According to r2SCAN, P<sub>i</sub> diffusion in copper in No. 225 (at the highest saddle for diffusion in three dimensions, P next to 6 Cu, host Cu displaced off the lattice sites) has a vibrational energy ħω of P in the fixed host (lower of two modes across the path) of 35 meV and a vibrational energy ħω of P in the fixed host (higher of two modes across the path) of 66 meV.
According to scalar-relativistic Hartree-Fock, a system of two uncharged Se atoms in free space (lowest electronic state found, relative to the separate atoms) (remark: not checked against measurements) has an interaction energy (2 Å apart) of -1.061 eV.
According to transition-state theory on optB88-vdW//r²SCAN+rVV10, the reaction HfCl4 → HfCl3* + Cl* at a full inhibitor layer of butylphosphonic acid (bound by BuPO3H2 → PC4H10O3* + ½ H2; 5.9 per nm²), less one molecule per cell, on bare molybdenum(110) (1.54 nm² cell, gas at 10 Pa) (remark: not checked against measurements; a lower path may exist; an unconfirmed saddle; the reference layer relaxed to a lower form; the top may be a constrained point on the way into the layer; with estimated vibrations) has a log10 of the rate constant of the reaction from the adsorbed state in s⁻¹ (250 °C) of -6.3.
At the ωB97X-D3(BJ) level, gaseous BClI (name: chloroiodoboron) shows a zero-point energy of 0.105 eV.
According to B2GP-PLYP-D3(BJ)//ωB97X-D3(BJ), the ZrH + O⁻ channel of DEA to gaseous Zr(O)H (remark: not checked against measurements; a ground state's spin is unsure) has a thermochemical threshold energy at 0 K of 6.78 eV.
At the HSE06 ΔSCF on r²SCAN geometries level, the In<sub>Si</sub>–N<sub>Si</sub> center in diamond cubic elemental silicon (charge 0, atom: N with 3 Si at 1.91 to 1.92 Å and 1 In at 2.51 Å, part of the defect) (remark: such values missed their lab check; one k-point can split like atoms by about 0.3 eV) shows a core-level N 1s binding-energy shift (relative to N on Si's site at charge -1) of 1.26 eV.
According to LC-ωPBE-D3(BJ)/SMD//B3LYP-D4 with no outer waters, the formation of [Ru(C<sub>3</sub>H<sub>4</sub>N<sub>2</sub>)(OH)(H<sub>2</sub>O)<sub>4</sub>]²⁺ from [Ru(H<sub>2</sub>O)<sub>6</sub>]³⁺ and C<sub>3</sub>H<sub>3</sub>N<sub>2</sub>⁻ in aqueous solution with release of H<sub>2</sub>O (ligand, in any protonation state: imidazole) (remark: the same calculation in ωB97M-V/SMD missed its lab check; the method's mean absolute error on like measurements is 8.8 log units) has a log10 of the binding constant at 25 °C of 37.4.
According to optB88-vdW//rev-vdW-DF2, the reaction N2* → 2 N* on Si-terminated C54-TiSi2(111) (remark: not checked against measurements) has a reaction energy (each species adsorbed separately) of -2.17 eV.
At the scalar-relativistic LDA level, a free pair of neutral potassium and copper atoms (lowest electronic state found, head-on collision, by centre-of-mass energy) (remark: not checked against measurements) shows a distance of closest approach (at 1000 eV) of 0.507 Å and a distance of closest approach (at 3000 eV) of 0.3379 Å.
At the HSE06 level, the C<sub>i</sub>–C<sub>i</sub> center in carbon in No. 227 (in its lowest form at each charge) shows a transition level above valence band (+1/0) of 0.16 eV, a pressure coefficient of the transition level's height above the valence band (+1/0) of 2 meV/GPa and a pressure coefficient of the transition level's depth below the conduction band (+1/0) of 3 meV/GPa.
At the r²SCAN+rVV10 level, a full inhibitor layer of ethanol (bound by EtOH + OH* → C2H5O* + H2O) on a-TiO<sub>2</sub> (4.1 OH/nm²) (1.46 nm² cell, 4.1 molecules per nm²) (remark: one patch of a glass that a learned potential made; sensitive to the site) shows a diameter of the widest opening once the most weakly held molecule is removed of 3.3 Å, a fraction of the surface covered by the molecules' van der Waals spheres of 0.69, a diameter of the widest opening of 3.2 Å and a mean height of the molecules' top atoms above the surface of 1.7 Å.
According to ωB97M-V/SMD//B3LYP-D4, the oxidation of the Si–H bond in Si(OH)F<sub>2</sub>-H by peracetic acid in aqueous solution (3 further explicit waters, etchant at 1 mol/L, multistep oxidation) (remark: this method missed its lab check; probably too high, as this functional overestimates saddles with a long O-O bond) has a gas-phase electronic part of the Gibbs energy barrier at 25 °C of 64.7 kJ/mol, a continuum solvation part of the Gibbs energy barrier at 25 °C of -33.1 kJ/mol, a zero-point part of the Gibbs energy barrier at 25 °C of 2.7 kJ/mol, a thermal enthalpy part of the Gibbs energy barrier at 25 °C of 0.2 kJ/mol and an entropic (-TΔS) part of the Gibbs energy barrier at 25 °C of 50.6 kJ/mol.